Q: What does DFT-r2SCAN give for an O atom (bonded to 3 In and 1 Zn at 1.97 to 2.22 Å) in a-In–Ga–Zn–O with cation ratio In:Ga:Zn = 3:1:1 (defect-free, quenched sample 8) (remark: such values missed their lab check; a learned potential made the glass)?
A: The quadrupole coupling C_Q of ¹⁷O is 0.90 MHz and the field-gradient asymmetry η is 0.53.

Task: estimate the LAK on r2SCAN geometries result for an O atom (bonded to 1 In, 1 Ga and 2 Zn; 2.96 Å from the defect) at interstitial H (charge +1; as a hydroxyl; nearest metals In at 2.4 Å, Zn at 2.5 Å, In at 2.6 Å, In at 2.7 Å and In at 3.0 Å) in a-In–Ga–Zn–O with cation ratio In:Ga:Zn = 5:1:6 (remark: such values missed their lab check; a learned potential made the glass).
Answer: quadrupole coupling C_Q of ¹⁷O -1.92 MHz

Task: estimate the LAK on r2SCAN geometries result for an O atom (bonded to 1 In and 2 Ga; 3.79 Å from the defect) at interstitial H (charge -1; as a hydroxyl; nearest metals Ga at 2.5 Å, Ga at 2.6 Å, In at 2.9 Å, In at 3.1 Å and Ga at 3.3 Å) in In-Ga-O in the amorphous phase (In:Ga at. ratio 1:2) (remark: such values missed their lab check; a learned potential made the glass; it may ionize in a larger cell; metals trap two of the electrons, and in HSE06 such forms are almost never as stable as charge +1).
Answer: quadrupole coupling C_Q of ¹⁷O 4.00 MHz

Q: What does DFT-r2SCAN give for an O atom (bonded to 3 In and 1 Ga; 3.03 Å from the defect) at an O vacancy holding two H (charge 0; as two H on metals; the missing O was bonded to 2 In and 2 Ga; nearest metals Ga at 2.0 Å, Ga at 2.0 Å, In at 2.6 Å, In at 2.6 Å and Ga at 3.5 Å) in amorphous In-Ga oxide (In:Ga = 2:1) (remark: such values missed their lab check; a learned potential made the glass)?
A: The quadrupole coupling C_Q of ¹⁷O is 1.96 MHz and the field-gradient asymmetry η is 0.77.

Q: What does DFT-r2SCAN give for an O atom (bonded to 1 In, 2 Ga and 1 Zn; 2.70 Å from the defect) at interstitial H (charge -1; as a hydroxyl; nearest metals Zn at 2.4 Å, Ga at 2.4 Å, In at 2.7 Å, Zn at 2.8 Å and Zn at 2.8 Å) in a-In–Ga–Zn–O with cation ratio In:Ga:Zn = 1:3:2 (remark: such values missed their lab check; a learned potential made the glass; metals trap two of the electrons, and in HSE06 such forms are almost never as stable as charge +1; the sign means little, as η is near 1)?
A: The quadrupole coupling C_Q of ¹⁷O is 2.59 MHz and the field-gradient asymmetry η is 0.94.

Task: estimate the DFT-r2SCAN result for an O atom (bonded to 2 In and 2 Zn; 2.80 Å from the defect) at interstitial H (charge -1; as H on metal; nearest metals In at 1.9 Å, In at 2.0 Å, Zn at 2.5 Å, Zn at 2.8 Å and In at 3.0 Å) in amorphous In-Zn oxide (In:Zn = 2:1) (remark: such values missed their lab check; a learned potential made the glass; usually not the lowest form at this charge).
Answer: quadrupole coupling C_Q of ¹⁷O 1.57 MHz and field-gradient asymmetry η 0.82

Task: estimate the LAK on r2SCAN geometries result for an O atom (bonded to 3 Zn; to 4 Zn without the defect; 2.97 Å from the defect) at an O vacancy holding two H (charge 0; as two H on metals; the missing O was bonded to 4 Zn; nearest metals Zn at 1.7 Å, Zn at 2.0 Å, Zn at 2.1 Å, Zn at 2.6 Å and In at 3.1 Å) in In-Zn-O in the amorphous phase (In:Zn at. ratio 1:5) (remark: such values missed their lab check; a learned potential made the glass).
Answer: quadrupole coupling C_Q of ¹⁷O 3.24 MHz

Task: estimate the DFT-r2SCAN result for an O atom (bonded to 1 Ga and 2 Zn; 2.74 Å from the defect) at an O vacancy with one H 4.1 Å away (charge -1; as H on metal; the missing O was bonded to 2 Ga and 1 Zn; the metals nearest to the vacant site are Zn at 1.3 Å, Ga at 1.4 Å, Ga at 2.5 Å, Ga at 3.3 Å and Ga at 3.7 Å) in Ga-Zn-O in the amorphous phase (Ga:Zn at. ratio 2:1) (remark: such values missed their lab check; a learned potential made the glass; metals trap two of the electrons; includes a lasting rearrangement of the glass).
Answer: quadrupole coupling C_Q of ¹⁷O 5.03 MHz and field-gradient asymmetry η 0.31